Simulation summary

chalcopyrite CaGeN₂(101) slab, top layer half a plane of N, then Ca by r2SCAN meta-GGA => surface energy γ 1.63 J/m²